CsCl-type ZrCu / AM05 (remark: doubtful: it includes the strain energy of another functional's geometry) / E_form -0.1 eV atom⁻¹
LaC2 (space group Fm-3m) / RPA@r2SCAN / E_form 1.8 eV atom⁻¹ [experiment: LaC2 (I4/mmm): formation enthalpy -17 kcal/mol (298 K)]
Au2Rh2Ba4CN (space group I4/mmm, no. 139) / WC / E_form -0.5 eV atom⁻¹
NbRh2 (space group I4/mmm) / RPA@r2SCAN / E_form -0.3 eV atom⁻¹
TaOF2 (space group P4/mmm) / MS0 / E_form -2.7 eV atom⁻¹
Ti-Nb-Co compound Ti3NbCo2 (space group P4/mmm, no. 123) / r2SCAN-L / E_form -0.2 eV atom⁻¹
Mg-Zr-Ga compound MgZrGa6 (space group C2/m, no. 12), ordered C2/m structure / GAM (remark: doubtful: it includes the strain energy of another functional's geometry) / E_form -0.4 eV atom⁻¹
Ta-W compound Ta3W (space group Immm, no. 71) / PET-OMat-S (machine-learned potential) / E_form -0.1 eV atom⁻¹